First-principles data

r2SCAN+rVV10 gives monolayer MoTe2 with an adsorbed Re_3 cluster (remark: this method missed its lab check; reactions weren't searched for, so a lower one may exist) an energy of a form that breaks surface bonds, relative to the lowest intact form of -7.48 eV. r2SCAN+rVV10 gives a 6-atom Ti cluster on bare monoclinic HfO2(-111) (remark: this method missed its lab check; reactions weren't searched for, so a lower one may exist) an energy of a form that breaks surface bonds, relative to the lowest intact form of -0.40 eV. r2SCAN+rVV10 gives Sn_6/Ge(100)-p(2×2), clean, asymmetric dimers (remark: this method missed its lab check; reactions weren't searched for, so a lower one may exist) an energy of a form that breaks surface bonds, relative to the lowest intact form of -0.18 eV. r2SCAN+rVV10 gives Ir_3 on Si(111):CH3, one CH3 per outermost Si atom (remark: this method missed its lab check; reactions weren't searched for, so a lower one may exist) an energy of a form that breaks surface bonds, relative to the lowest intact form of -9.90 eV.